Simulation summary

| Crystal | Space group | System | Method | Remark | Result |
|---|---|---|---|---|---|
| CuAl2 | I4/mcm | slip by 1/2[1-11] on (011), between atomic planes 1.19 Å apart | RPBE on r²SCAN geometries | not checked against measurements | unstable stacking energy, atoms relaxed only perpendicular to the fault plane 792 mJ/m² |
| beta-Si3N4 | - | N vacancy, N(6h) site, q = +1, phonon-electron scattering neglected, directionally averaged | HSE06 (partly with r²SCAN force constants) + T-matrix and Boltzmann transport | the same calculation in r2SCAN missed its lab check on dopants that give free carriers; the defect's scattering is probably a little low; this method makes the pure crystal's conductivity far too high; a lower structure may have been missed; this charge state may not be the stable one | kL (300 K, defect conc. 1e17 cm⁻³) 204 W/(m K); phononic thermal conductivity at room temperature with 1 × 10¹⁸ defects per cubic centimeter 198 W/(m K); κph (T = 300 K, n_def = 1 × 10¹⁹ cm⁻³) 165 W/(m K); κL at room temperature with 1 × 10²⁰ defects/cm³ 83.4 W/(m K); lattice thermal conductivity (LTC) with 1 × 10^21 defects/cm^3 at room temperature 28.8 W/(m K) |
| the reaction CHCHCCH2O* + O* → CCHCCH2O* + OH* on Ru(10-11) | - | - | harmonic transition-state theory on optB88-vdW//rev-vdW-DF2 | the same calculation in rev-vdW-DF2 missed its lab check on barriers | log10 of the forward rate coefficient in s⁻¹ per surface site at 200 °C, for unit coverages of the reactants -0.3; log10 of the forward rate coefficient in s⁻¹ per surface site at 300 °C, for unit coverages of the reactants 2.1; log10 of the forward rate coefficient in s⁻¹ per surface site at 400 °C, for unit coverages of the reactants 3.7; lg(k_rev/s⁻¹) at 300 °C, site-normalised, unit coverages 6.5 |
| SiCl4 surface species on a Mo3Si(110) slab with silicon termination | - | - | rev-vdW-DF2 | this method missed its lab check | adsorption energy, with more negative values meaning stronger binding -0.43 eV; formation energy referenced to gas-phase HCl, SiH4 and H2 -3.59 eV |
| layered hexagonal (held flat) GaN with Zn on 25% of the cation sites and Si on 25% of the cation sites | - | stress-free, one quasi-random Ga24Zn12Si12N48 cell | r²SCAN+rVV10 | - | mean Bader net atomic charge on gallium 1.70 e; mean Bader net atomic charge on zinc 1.15 e; mean Bader net atomic charge on silicon 3.12 e; mean Bader net atomic charge on nitrogen -1.92 e |
| amorphous Al2O3 with 7.2 OH per nm² | - | MoO2Br2 adsorbed on a full inhibitor layer of (dimethylamino)trimethylsilane (bound by SiMe3(NMe2) + H* → SiC3H9* + C2H7N; 2.7 per nm²), less one molecule per cell,, 1.11 nm² cell | transition-state theory on HSE06-D3(BJ)//r²SCAN+rVV10 | not checked against measurements; one patch of a glass that a learned potential made; the slab has a lower form; with estimated vibrations | Arrhenius activation energy for molecular desorption (400 °C) 1.61 eV; log10 of the rate coefficient for molecular desorption in s⁻¹ at 250 °C 1.9; log10 of the rate coefficient for molecular desorption in s⁻¹ at 400 °C 5.4; log10 of the rate coefficient for molecular desorption in s⁻¹ at 550 °C 7.5 |
| the gas-phase dissociative ionization e⁻ + SiCl3(acac) → SiCl3 + acac⁺ (rearranged) + 2 e⁻ | - | acac: acetylacetonato | r²SCAN-D4//ωB97X-D3(BJ) | not checked against measurements | thermodynamic threshold energy at 0 K 12.35 eV |
| initially bare amorphous InGaZnO4 surface after substitution of 2 F for each of 7.7 O atoms per nm² | - | surface area of 1.16 nm² per cell | r²SCAN+rVV10 | a rebuilt layer, which a real surface needn't reach; one patch of a glass that a learned potential made | valence band edge of the top half of the slab, referenced to the vacuum level -8.32 eV; E_CBM − E_vac for the slab's top half -4.91 eV |
| isolated Rb⁰–Ru⁰ atom pair | - | lowest-energy state found, classical scattering from the repulsive branch, as a function of c.m. collision energy | scalar-relativistic MP2 | not checked against measurements | momentum-transfer cross section at 100 eV 4.64 Å²; momentum-transfer cross section at 300 eV 3.01 Å²; momentum-transfer cross section at 1000 eV 1.68 Å²; momentum-transfer cross section at 3000 eV 0.873 Å² |
| Zn at the Σ9 (114)[1-10] symmetric tilt grain boundary in bcc Mo | - | one solute atom per 0.84 nm² | r²SCAN | only its sign was checked against measurements | ΔW_sep per solute atom (Rice-Wang), solute at the most stable site of either fracture surface, negative for embrittlement -1.08 eV; change in the Griffith work of interfacial separation due to the solute (most stable site on either fracture surface) -0.21 J/m^2 |
| the reactant complex of the gas-phase ligand exchange Ru(dmpd)2 + AlH3 → RuH(dmpd) + AlH2(dmpd) | - | singlet; dmpd: 2,4-dimethylpentadienyl | PBE0-D3(BJ)//ωB97X-D3(BJ) | not checked against measurements | 298 K enthalpy referenced to the isolated reactants -57.5 kJ mol⁻¹ |
| the gas-phase abstraction SiH2I2 + H → SiH2I + HI | - | - | CCSD(T)//ωB97X-D3(BJ) | the same calculation in ωB97M-V missed its lab check on activation energies; its basis overbinds saddles with such heavy atoms, so the barrier is probably too low | enthalpy barrier at 298 K with respect to the free reactants on the doublet potential energy surface 16.0 kJ mol⁻¹ |
| hydroxylated beta-Ga2O3 (010) surface with 5.8 terminal and 5.8 bridging OH groups per square nanometre | - | reaction O-H* + Si2Cl6 → O-Si(SiCl3)Cl2* + HCl (first ligand exchange; SiCl3 = trichlorosilyl), A = 1.37 nm² per surface cell | transition-state theory on RPBE//r²SCAN+rVV10 | r2SCAN+rVV10 missed its lab check on barriers; a lower path may exist | decadic logarithm of the rate per available site in 1/s, from the gas phase over the barrier, at 1 Torr and 200 °C -13.4; decadic logarithm of the rate per available site in 1/s, from the gas phase over the barrier, at 1 Torr and 300 °C -11.2; decadic logarithm of the rate per available site in 1/s, from the gas phase over the barrier, at 1 Torr and 400 °C -9.6 |
| Ge-substituted Pca2₁ Hf0.5Zr0.5O2, 9.38% of cation sites | - | stress-free, one SQS (Zr15Hf14Ge3O64), homogeneous switching, polar layers become spacers and spacers become polar | PBEsol | not checked against measurements; another path to the same state is lower | switching barrier Eb 41.4 meV per formula unit |
| loss of one H atom from adsorbed CH3CH2CH2CH2 to the Al/Rh-terminated RhAl(110) surface, leaving CH3CH2CH2CH* and H* | - | - | optB88-vdW//rev-vdW-DF2 | not checked against measurements | ΔE of reaction with adsorbates at infinite separation 0.31 eV |
| α-cristobalite SiO2(101) with 4.9 F per nm² | - | etch step (*O)2SiF2 + COF2(g) → (*O)SiF3 + *OCOF (COF2 breaking the Si-O back bond; once the site has reacted with 1 HF), 1.63 nm² cell | HSE06-D3(BJ)//r²SCAN+rVV10 with a CCSD(T) cluster correction | not checked against measurements | initial-state adsorption energy Ead (negative for binding) -0.22 eV; energy of the product state with respect to the non-interacting reactants -0.10 eV |
| Si(111) with one Br on each top Si atom | - | etch step (*Si)3SiBr + Br(g) → (*Si)2SiBr2 + *Si• (Br• breaking the Si-Si back bond), surface area of 1.15 nm² per cell | RPBE//r²SCAN+rVV10 | r2SCAN+rVV10 missed its lab check on barriers; a higher saddle may lie on the way; a ligand bridges two atoms, which the equation doesn't show; a lower path may exist; its electronic state is in doubt; other bonds change too; semilocal DFT tends to lower or remove radicals' barriers; the product isn't quite the equation's; the saddle covers only part of the step | energy barrier for the back reaction 0.45 eV |
| substitutional S at the Ni site 0.5 Å below the Ni/Si-terminated NiSi(111) surface | - | c > a > b cell setting, S does not stay on the site when relaxed | rev-vdW-DF2 | this method missed its lab check on pure metals; metastable, as the impurity lies lower away from the site | substitutional defect formation energy E_f (μ_S from gas-phase H2S minus H2, μ_Ni from the ferromagnetic elemental solid) -0.01 eV; impurity segregation energy, E(this site) − E(same site type 4.0 Å deep) -2.81 eV |
| antipolar orthorhombic (Pbca) HfO2 with N on 9.38% of the anion sites and compensating vacancies on 4.69% of the O sites | - | stress-free, Hf32O55N6 cell | r²SCAN | not checked against measurements | smallest of the three pseudocubic lattice parameters 5.044 Å; middle pseudocubic lattice parameter 5.087 Å; largest of the three pseudocubic cell lengths 5.169 Å |
| pristine copper (111) substrate | - | C atom (bonded to H, O and C) of intact adsorbed benzaldehyde, coverage 1.14 × 10¹⁴ cm⁻² | r²SCAN ΔSCF on r²SCAN+rVV10 geometries | its lab check passed, but had no case like this | C 1s XPS peak position on a Fermi-referenced binding-energy scale calibrated with one measured line 285.19 eV |
| amorphous HfO2 on amorphous SiO2 | - | added F atom (bonded to 3 Hf at 2.09 to 2.60 Å; 1.6 Å into the amorphous HfO2 from the interface) at an O vacancy with added F (charge -1; 1.6 Å into the amorphous HfO2 from the interface) in a stack | HSE06 | one small model of the interface; includes a wider rearrangement of the stack; atoms move off their sites | q_IAO(F) in the ground state -0.48 e |
| clean (111) surface of platinum | - | reaction MoCl5 → MoCl4* + Cl* at a full inhibitor layer of trimethoxy(propyl)silane (bound by Si(nPr)(OMe)3 → SiC6H15O3* + ½ H2; 1.8 per nm²), supercell area 1.67 nm², p_gas = 10 Pa | transition-state theory on optB88-vdW//r²SCAN+rVV10 | not checked against measurements; from a constrained structure, not a true saddle; its electronic state is in doubt; the adsorbed precursor is ionized, so this holds only at about one per cell; the inhibitors move aside, over an unknown barrier; the product can fall back, so it assumes a further step that takes 1 s; the rate leaves out the wait in a deeper state, so may be far too fast; the top may be a constrained point on the way into the layer; with estimated vibrations | common logarithm of the net per-site reaction rate in s⁻¹ at 250 °C, competition from other reactions ignored 1.1; common logarithm of the net per-site reaction rate in s⁻¹ at 400 °C, competition from other reactions ignored -2.2; common logarithm of the net per-site reaction rate in s⁻¹ at 550 °C, competition from other reactions ignored -4.2 |
| KAg2 | P63/mmc | r2SCAN structure | r²SCAN + Boltzmann transport with a constant relaxation time | this method missed its lab check on Hall coefficients for a constant mean free path | ordinary low-field Hall coefficient RH for B ∥ a at 295 K (negative for electrons) -1.43 ×10⁻¹⁰ m³/C; initial slope dρ_H/dB of the ordinary Hall resistivity at 295 K for B ∥ c (negative if electron-like) -2.71 ×10⁻¹⁰ m³/C; ordinary ⟨RH⟩ (295 K, B → 0, orientation average) -1.85 ×10⁻¹⁰ m³/C |
| NiCl2 (10-14) surface | - | reaction Ni* + 2 Cl* + 2 HNMe2(g) → Ni vacancy + Ni(NMe2)2(g) + 2 HCl(g) at a top Ni atom (originally bonded to 5 Cl), surface area of 1.44 nm² per cell | ωB97M-V//r²SCAN+rVV10 | r2SCAN+rVV10 missed its lab check on which materials etch; its electronic state is in doubt | overall reaction energy per atom removed 5.61 eV |
| the gas-phase dissociation AlCl2(OCH2CF3) → AlCl2 + OCH2CF3 | - | - | PBE0-D3(BJ)//ωB97X-D3(BJ) | not checked against measurements | bond dissociation energy at 0 K 4.73 eV |
| cyclo[CH(CH2CH3)CH2CH2CH2CH2]* + * → cyclo[C(CH2CH3)CH2CH2CH2CH2]* + H* over Ir(111) | - | - | rev-vdW-DF2 | further bonds break past the saddle | TS C···H distance (bond cleavage) 1.93 Å; imaginary frequency of the transition state (magnitude, rigid slab) 172 cm^-1; total net Bader charge of the adsorbed species in the TS geometry 0.25 e; zero-point energy correction to the forward activation energy -0.18 eV |
| (110)-stacked superlattice of MgO and CaO, both in the sodium chloride structure | - | 1 and 1 cation planes in turn, stress-free, space group P4/mmm, pseudocubic axes a ≤ b, single domain at 0 K and fixed strain | LDA | not checked against measurements; r2SCAN+rVV10 misses the rise in permittivity seen in real (Be,Mg)O films | isotropic average of the static dielectric tensor 31.6; out-of-plane static dielectric constant 29.1; zero-frequency relative permittivity along a 29.1; static relative permittivity along the b axis 29.1; static permittivity εc 36.6 |
| ZnO | - | potassium at an interstitial site (K_i), in the lowest-lying minimum on its diffusion path | HSE06 | a rival form or path lies close; not checked against measurements | lowest eigenvalue of the elastic dipole tensor in charge state +1, with the Fermi level at the VBM (positive for lattice expansion) 16.1 eV; elastic dipole tensor, middle principal component, q = +1, EF at VBM, positive if the defect expands the lattice 17.8 eV; most positive principal value of the elastic dipole tensor for charge state +1, Fermi level pinned at the VBM (positive for an expansive defect) 23.2 eV |
| third intermediate in the aqueous cleavage of the Si-N bond of Si(NH2)2F-NHSiH3 (a cluster model of silicon nitride) by acetic acid | - | 3 further explicit waters, etchant at 1 mol/L, associative path; at this point: adduct | ωB97M-V/SMD//B3LYP-D4 | - | Si(central)–N(leaving) Wiberg index 0.82; IAO partial charge of the central Si 1.83 e; net atomic charge of the leaving N from IAO population analysis -1.18 e; Wiberg bond index of the newly formed Si–O bond 0.76 |
| exit-channel complex of the gas-phase Nb(CH3)3Cl2 + AlH3 → NbH(CH3)3Cl + AlH2Cl ligand exchange | - | spin-zero state | ωB97M-V//ωB97X-D3(BJ) | not checked against measurements | 298 K enthalpy referenced to the isolated reactants -117.2 kJ mol⁻¹ |
| P-3m1 Pt2Al3(0001), Al termination, smooth bare surface | - | slab cut with (Pt) as the second layer, 0.97 Å beneath the top one, primitive surface mesh | r²SCAN | - | surface interlayer relaxation Δd12/d0 (negative for contraction) -14.3 % |
| the gas-phase dissociative electron attachment e⁻ + ZrMe3 → ZrMe2 + CH3⁻ | - | - | PBE0-D3(BJ)//ωB97X-D3(BJ) | not checked against measurements; a ground state's spin is unsure | thermodynamic threshold energy at 0 K 3.17 eV |